* Ti, (11-20) film, about 9 Å thick, with Ta for the outermost Ti: PBEsol DOS near E$_{F}$ (about ±0.2 eV) 1.574 states/eV per atom
* rock-salt TiN [Fm$\bar{3}$m]: RPBE DOS near E$_{F}$ (about ±0.2 eV) 0.408 states/eV per atom, ⟨v$_{F}$⟩ 7.236 10⁵ m/s
* D019 Ni$_{3}$Sn(0001) surface, 8.4 Å film: RPBE (remark: doubtful) DOS near E$_{F}$ (about ±0.2 eV) 0.914 states/eV per atom
* Co1 Ge1 Ni1 Si1(100) surface [P2$_{1}$], 13.7 Å film: PBEsol DOS near E$_{F}$ (about ±0.2 eV) 0.455 states/eV per atom
* As1 Li1 Mn1(100) surface [P4/nmm], 7.6 Å film: LDA (remark: not the ground state) DOS near E$_{F}$ (about ±0.2 eV) 0.617 states/eV per atom, near-E$_{F}$ spin polarization -37.95 %, maximum site-projected spin moment 2.843 μ_B
* alpha-AuTi3 [Pm-3m], (111) surface, 13.9 Å film: PBEsol DOS near E$_{F}$ (about ±0.2 eV) 1.609 states/eV per atom
* N3 Nb1 Ti1 Zr1(010) surface [Imm2], 4.4 Å film: PBEsol DOS near E$_{F}$ (about ±0.2 eV) 0.510 states/eV per atom
* CsCl-type AlPd(110) surface, 8.6 Å film: PBEsol DOS near E$_{F}$ (about ±0.2 eV) 0.387 states/eV per atom
* ε-FeSi-type NiSi: LDA DOS near E$_{F}$ (about ±0.2 eV) 0.330 states/eV per atom
* C1 O1 Ti2(11$\bar{2}$0) surface [R$\bar{3}$m], 9.0 Å film: PBEsol DOS near E$_{F}$ (about ±0.2 eV) 0.353 states/eV per atom
* HfZrN [Pmn21], (100) surface, 4.9 Å film: PBE DOS near E$_{F}$ (about ±0.2 eV) 0.931 states/eV per atom
* D022 NbAl$_{3}$(100) surface [I4/mmm], 5.8 Å film: r²SCAN DOS near E$_{F}$ (about ±0.2 eV) 0.556 states/eV per atom
* Se4 Sn1 Zr1 [C2/m], two-dimensional (2D) nanosheet, 1 layer: LDA (VWN) DOS near E$_{F}$ (about ±0.2 eV) 0.217 states/eV per atom
* L12 Fe3Ni [Pm-3m]: WC DOS near E$_{F}$ (about ±0.2 eV) 1.340 states/eV per atom, near-E$_{F}$ spin polarization -37.48 %, maximum site-projected spin moment 2.430 μ_B
* FeB [Cmcm], (001) surface, 4.4 Å film: PBE DOS near E$_{F}$ (about ±0.2 eV) 0.841 states/eV per atom, near-E$_{F}$ spin polarization -51.04 %, maximum site-projected spin moment 1.620 μ_B
* Ga1 Sb1, (110)-oriented film, about 13 Å thick, with N for the outermost Sb: PBE DOS near E$_{F}$ (about ±0.2 eV) 0.371 states/eV per atom
* Cu1 O2 Sr1(001) surface [Cmcm], 6.0 Å film: PBEsol DOS near E$_{F}$ (about ±0.2 eV) 0.729 states/eV per atom
* WGe2 [I4/mmm], (110) surface, 14.0 Å film: PBE DOS near E$_{F}$ (about ±0.2 eV) 0.573 states/eV per atom
* rhombohedral Sb(0001) surface, 7.4 Å film: LDA (remark: doubtful) DOS near E$_{F}$ (about ±0.2 eV) 0.100 states/eV per atom
* Hf1 Se4 Ta1 [C2/m], two-dimensional (2D) nanosheet, 4 layers: PBE+D3(BJ) DOS near E$_{F}$ (about ±0.2 eV) 0.375 states/eV per atom
* C1 Ge4 Si2 Sn3(100) surface [Imm2], 8.0 Å film: r²SCAN DOS near E$_{F}$ (about ±0.2 eV) 0.365 states/eV per atom
* Al2 Cu1(0001) surface [P$\bar{3}$m1], 12.4 Å film: optB88-vdW DOS near E$_{F}$ (about ±0.2 eV) 0.416 states/eV per atom
* Au1 Pd1 Sn8(010) surface [C222], 5.9 Å film: PBEsol (remark: doubtful: the k-mesh, or the interpolation on it, may be too coarse) DOS near E$_{F}$ (about ±0.2 eV) 0.188 states/eV per atom
* rock-salt HfC [Fm-3m], (110) surface, 6.5 Å film: PBEsol DOS near E$_{F}$ (about ±0.2 eV) 0.249 states/eV per atom